formula  system  functional  remark  reaction energy of filling the O vacancy (negative if favourable) (from ½Cl2, charge 0 when empty and +1 when filled, Fermi level at the conduction band minimum) [eV]  reaction energy of filling the O vacancy (negative if favourable) (from ½Cl2, charge +2 when empty and +1 when filled, Fermi level at the conduction band minimum) [eV]
substitutional chlorine impurity (Cl_O) in amorphous In$_2$O$_3$  at an O site originally bonded to In at 2.09 Å, In at 2.14 Å, In at 2.21 Å, In at 2.27 Å  HSE06  a learned potential made the glass; not checked against measurements; one site in one model; a lower form of another sort isn't counted  -1.52  -0.92